crystal & space group & theory & formation energy per atom [eV atom⁻¹] \\
\hline
V₂FeNi₆ & C2/m, #12 & r²SCAN & -0.11 \\
Ba₈Pd₂As & P-1, #2 & r2SCAN+rVV10 & -0.49 \\
HfZr₃Ru₄ & R-3m, #166 & r²SCAN & -0.76 \\
CoPd6Zn & P4/mmm & r²SCAN & -0.16 \\
Fe₃ZnSb₈ & P2/m, #10 & r²SCAN & 0.09 \\
SrAgIn₁₁ & C2/m, #12 & r²SCAN & -0.12 \\
ZrRhIrIn & I-4m2 & r²SCAN & -0.80 \\
CaAu₁₁In & C2/m, #12 & r²SCAN & -0.22 \\
SrS2O6 & R3 & r2SCAN+rVV10 & -1.89 \\
Sr₁₈La₂MgRu₉O₄₀ & C2/m, #12 & r²SCAN & -2.46 \\
La₂Ag₃InGa₄ & P-4m2, #115 & r²SCAN & -0.48 \\
Sr₂Pt₄CuSb₃ & P-4m2, #115 & r²SCAN & -0.79 \\
MgScSe₂ & P-3m1, #164 & r²SCAN & -1.62 \\
CoNi₄Zn₃ & P4/mmm, #123 & r²SCAN & -0.16 \\
Rb₄IrO₅ & I4, #79 & r²SCAN & -1.29 \\
Ba₂PuO₂(AsO₄)₂ & C2/m, #12 & r²SCAN & -2.41 \\